Within HSE, a Fe-for-Sn substitution ($\mathrm{Fe_{Sn}}$) in pyrochlore Sn$_{2}$La$_{2}$O$_{7}$ (1 in 8) is found to have a substitutional energy of 2.3 eV.